DFT results

Within r²SCAN on r²SCAN+rVV10 geometries, the reaction Si-CH3 + HCl → Si-Cl + CH4 of one molecule with one Si-CH3 bond in hydrogenated amorphous silicon carbon nitride (SiCN:H) with 39 at.% H (model composition Si₃₆N₂₂C₂₈H₅₄) (at one 1.87 Å bond picked for a low transition state and for a low product, with the attacked Si bonded to 2 N and 2 C, and the leaving C to 3 H and 1 Si at angles of 110°, 111° and 113° to the bond) (remark: not checked against measurements; the glass is a bond-switching model) is found to have a reactant complex energy with respect to the isolated molecule and the empty glass of 0.36 eV.
Within PBE0-D3(BJ) on r²SCAN+rVV10 geometries, the reaction Si-O + CH3OH → Si-OCH3 + H-O of one molecule with one Si-O bond in amorphous carbon-doped silicon oxide (SiCOH) with a methyl/Si molar ratio of two thirds (represented by Si₂₇C₁₈O₄₅H₅₄) (single typical site: bond length 1.62 Å, Si under attack with 4 O neighbors, departing O with 2 Si neighbors and a bond angle of 145°) (remark: not checked against measurements; the glass is a bond-switching model) is found to have a reactant complex energy with respect to the isolated molecule and the empty glass of -0.49 eV.